Calculated properties

GGA-PBEsol predicts that CdZn4SSe4 (space group I-4m2) has a frequency of the lowest Γ-point optical mode (negative values denote imaginary frequencies) of 40.53 cm^-1.
GGA-PBEsol predicts that neutral C at an interstitial site (C(i)) in copper bismuth oxide (Cu6BiO8) (space group Fm-3m) (30-site supercell, all Δμ = 0 relative to the elemental phases) has an energy of formation of 1.2 eV.
MS-PBEl predicts that a (0001) slab of Ba (~14 Å thick) has a workfunction of 2.3 eV.
SevenNet-0 (machine-learned potential) predicts that Ag2HgSnS2Se2 (space group Fmm2) has a heat of formation of -0.2 eV per atom.
GGA-PBEsol predicts that the (11-20) surface of In3AlAs4 (space group P3m1) (4.2 Å film) has a VBM depth below vacuum of 5.5 eV.
HSE predicts that a neutral La-on-In antisite in LaInF6 (space group Fm-3m) (32-atom cell) has a calculated largest eigenvalue gap in the neighborhood of the Fermi level of 8.129 eV and a calculated energy separation between the highest filled and lowest empty states of 8.129 eV.
PET-OMat-S (machine-learned potential) predicts that vanadium molybdenum silicide (VMoSi) (space group P-62m) has an elastic tensor component C44 of 128.4 GPa, a Poisson's ratio (Hill) of 0.289, a speed of sound (longitudinal, polycrystalline) of 7.051 km/s, an aggregate shear-wave velocity V_S of 3.843 km/s and a θ_D from elastic constants of 531.1 K.
r²SCAN predicts that Ni4Cu2Ag intermetallic (space group Amm2) has a magnetic moment of 0.4 μ_B/atom.